DFT results

With rev-vdW-DF2, we obtain for an atomically thin sheet of BrGe2P (Pmn21) (1 layer) a mean distance to the closest neighbouring atom of 2.499 angstrom, a separation of the outermost nuclei along the surface normal of 8.613 angstrom, a lattice constant a of 3.758 angstrom and a lattice parameter b of 4.501 angstrom.
With GGA-PBE, we obtain for a (11-20)-oriented As2GaIn surface (P3m1) (6.3 Å film) a mean distance to the closest neighbouring atom of 2.522 angstrom, an extent of the slab's atomic coordinates along the surface normal of 4.816 angstrom and a shortest interatomic distance of 2.446 angstrom.
Calculations on an atomically thin sheet of HfSSe (P3m1) (2 layers) with PBE+D3(BJ) yield a mean distance to the closest neighbouring atom of 2.582 angstrom, a separation of the outermost nuclei along the surface normal of 8.987 angstrom and an avg. interlayer spacing of 5.953 angstrom.
Calculations on a (001)-oriented pyrite-type palladium diantimonide surface (9.7 Å film) with GGA-PBEsol (remark: doubtful: the cells may differ in a second way, such as a distortion that only some of them made, so their differences needn't come from the stated change) yield a mean distance to the closest neighbouring atom of 2.625 angstrom, an extent of the slab's atomic coordinates along the surface normal of 7.765 angstrom and a shortest interatomic distance of 2.608 angstrom.
Calculations on the (100) facet of LaAgOS (lanthanum silver oxysulfide) (P4/nmm) (4.1 Å film) with GGA-PBE yield a mean distance to the closest neighbouring atom of 2.385 angstrom, an extent of the slab's atomic coordinates along the surface normal of 2.612 angstrom and a shortest interatomic distance of 2.241 angstrom.
With GGA-PBEsol, we obtain for the (100) surface of PtNiGeSi (Pmn21) (5.2 Å film) a mean distance to the closest neighbouring atom of 2.319 angstrom, an extent of the slab's atomic coordinates along the surface normal of 3.549 angstrom and a shortest interatomic distance of 2.230 angstrom.
With PBE+D3(BJ), we obtain for an atomically thin sheet of BiSSbTe2 (R3m) (3 layers) a mean distance to the closest neighbouring atom of 2.932 angstrom, a separation of the outermost nuclei along the surface normal of 26.56 angstrom and an avg. interlayer spacing of 9.684 angstrom.
Calculations on the (10-10) facet of Mg2Pb (magnesium plumbide) (P-3m1) (14.7 Å film) with r²SCAN yield a mean distance to the closest neighbouring atom of 3.086 angstrom, an extent of the slab's atomic coordinates along the surface normal of 12.76 angstrom and a shortest interatomic distance of 3.046 angstrom.
Calculations on a (111) film of Ag3Au (about 9 Å thick, with Sb for the outermost Au) with GGA-PBEsol yield a mean distance to the closest neighbouring atom of 2.855 angstrom, a separation of the outermost nuclei along the surface normal of 7.652 angstrom and a distance from a substituent to the closest unsubstituted atom of the slab of 2.885 angstrom.
With rVV10, we obtain for an atomically thin sheet of alpha-germanium selenide (Pnma) (1 layer) a mean distance to the closest neighbouring atom of 2.581 angstrom, a separation of the outermost nuclei along the surface normal of 2.598 angstrom, a lattice constant a of 4.005 angstrom and a lattice parameter b of 4.370 angstrom.
Calculations on the (110) surface of NbP (I41md) (4.7 Å film) with GGA-PBE yield a mean distance to the closest neighbouring atom of 2.501 angstrom, an extent of the slab's atomic coordinates along the surface normal of 3.813 angstrom and a shortest interatomic distance of 2.464 angstrom.
Calculations on a (311)-oriented body-centered cubic niobium surface (4.0 Å film) with GGA-PBEsol yield a mean distance to the closest neighbouring atom of 2.521 angstrom, an extent of the slab's atomic coordinates along the surface normal of 2.719 angstrom and a shortest interatomic distance of 2.429 angstrom.
Calculations on an atomically thin sheet of ZrOS (zirconium oxysulfide) (P3m1) (1 layer) with rev-vdW-DF2 yield a mean distance to the closest neighbouring atom of 2.280 angstrom, a separation of the outermost nuclei along the surface normal of 2.433 angstrom and a lattice constant a of 3.429 angstrom.
With r²SCAN, we obtain for the (100) surface of HfZrO4 (Cmmm) (6.8 Å film) a mean distance to the closest neighbouring atom of 1.987 angstrom, an extent of the slab's atomic coordinates along the surface normal of 6.351 angstrom and a shortest interatomic distance of 1.904 angstrom.
With GGA-PBEsol, we obtain for a (001)-oriented rutile titanium dioxide surface (P42/mnm) (7.4 Å film) a mean distance to the closest neighbouring atom of 1.868 angstrom, an extent of the slab's atomic coordinates along the surface normal of 5.913 angstrom and a shortest interatomic distance of 1.805 angstrom.
With GGA-PBEsol, we obtain for a (110)-oriented AgAsIP surface (Pmm2) (8.2 Å film) a mean distance to the closest neighbouring atom of 2.440 angstrom, an extent of the slab's atomic coordinates along the surface normal of 6.479 angstrom and a shortest interatomic distance of 2.186 angstrom.
Calculations on the (11-20) surface of MgPbSSe (R3m) (8.1 Å film) with GGA-PBE yield a mean distance to the closest neighbouring atom of 2.556 angstrom, an extent of the slab's atomic coordinates along the surface normal of 6.929 angstrom and a shortest interatomic distance of 2.427 angstrom.
With GGA-PBE, we obtain for a (001)-oriented HfN2V surface (Pmmn) (5.1 Å film) a mean distance to the closest neighbouring atom of 2.101 angstrom, an extent of the slab's atomic coordinates along the surface normal of 3.712 angstrom and a shortest interatomic distance of 2.091 angstrom.
With GGA-PBE, we obtain for a (11-20)-oriented CdSe5Zn4 surface (R3m) (4.1 Å film) a mean distance to the closest neighbouring atom of 2.421 angstrom, an extent of the slab's atomic coordinates along the surface normal of 2.816 angstrom and a shortest interatomic distance of 2.395 angstrom.
With GGA-PBE, we obtain for a (100)-oriented AlCu5 surface (C2/m) (19.0 Å film) a mean distance to the closest neighbouring atom of 2.564 angstrom, an extent of the slab's atomic coordinates along the surface normal of 16.86 angstrom and a shortest interatomic distance of 2.554 angstrom.
Calculations on the (010) surface of Zr3CN2 (Immm) (6.9 Å film) with GGA-PBEsol yield a mean distance to the closest neighbouring atom of 2.231 angstrom, an extent of the slab's atomic coordinates along the surface normal of 4.661 angstrom and a shortest interatomic distance of 2.173 angstrom.
Calculations on a sheet of SnF4 (I4/mmm) (1 layer) with r²SCAN+D3(BJ) yield a mean distance to the closest neighbouring atom of 1.950 angstrom, a separation of the outermost nuclei along the surface normal of 3.764 angstrom and a lattice constant a of 4.103 angstrom.
Calculations on a (11-20)-oriented As2Be2Mg surface (P-3m1) (11.3 Å film) with r²SCAN yield a mean distance to the closest neighbouring atom of 2.337 angstrom, an extent of the slab's atomic coordinates along the surface normal of 9.741 angstrom and a shortest interatomic distance of 2.201 angstrom.
With GGA-PBE, we obtain for a (010)-oriented CoFe3NiPt surface (Amm2) (3.7 Å film) a mean distance to the closest neighbouring atom of 2.459 angstrom, an extent of the slab's atomic coordinates along the surface normal of 2.286 angstrom and a shortest interatomic distance of 2.410 angstrom.
With GGA-PBEsol, we obtain for a (100)-oriented AgAlCo surface (I4mm) (7.2 Å film) a mean distance to the closest neighbouring atom of 2.438 angstrom, an extent of the slab's atomic coordinates along the surface normal of 5.831 angstrom and a shortest interatomic distance of 2.297 angstrom.
Calculations on a (11-20)-oriented ClIK2 surface (R-3m) (11.4 Å film) with DFT-LDA yield a mean distance to the closest neighbouring atom of 3.079 angstrom, an extent of the slab's atomic coordinates along the surface normal of 9.500 angstrom and a shortest interatomic distance of 2.950 angstrom.
Calculations on a (11-20)-oriented FNiV surface (R3m) (5.2 Å film) with GGA-PBE yield a mean distance to the closest neighbouring atom of 2.093 angstrom, an extent of the slab's atomic coordinates along the surface normal of 4.387 angstrom and a shortest interatomic distance of 1.949 angstrom.
With GGA-PBE, we obtain for a (0001)-oriented CdIn3 surface (P63/mmc) (5.4 Å film) a mean distance to the closest neighbouring atom of 3.293 angstrom, an extent of the slab's atomic coordinates along the surface normal of 2.877 angstrom and a shortest interatomic distance of 3.276 angstrom.
Calculations on the (11-20) surface of PbHgS2 (R3m) (4.1 Å film) with r²SCAN yield a mean distance to the closest neighbouring atom of 2.437 angstrom, an extent of the slab's atomic coordinates along the surface normal of 2.291 angstrom and a shortest interatomic distance of 2.351 angstrom.
With GGA-PBEsol, we obtain for a (11-20)-oriented CuTa surface (R-3m) (9.7 Å film) a mean distance to the closest neighbouring atom of 2.597 angstrom, an extent of the slab's atomic coordinates along the surface normal of 8.000 angstrom and a shortest interatomic distance of 2.524 angstrom.
With GGA-PBEsol, we obtain for a (0001)-oriented dhcp palladium surface (11.3 Å film) a mean distance to the closest neighbouring atom of 2.737 angstrom, an extent of the slab's atomic coordinates along the surface normal of 9.010 angstrom and a shortest interatomic distance of 2.737 angstrom.
With PBE+D3(BJ), we obtain for an atomically thin sheet of S6Sn2V (C2/m) (2 layers) (remark: doubtful: the cells may differ in a second way, such as a distortion that only some of them made, so their differences needn't come from the stated change) a mean distance to the closest neighbouring atom of 2.453 angstrom.